DFT results

We ran GGA-PBE on a 2D sheet of WSSe (two layers, parallel, S over W) (remark: doubtful) and found that its conduction band minimum below the vacuum level is 3.22 eV.

We ran BLYP on Cs2Ca2Br3Cl3 (P-3m1) (2 + 2 superlattice) and found that its directionally averaged hole effective mass (harmonic mean) is 1.372 m0.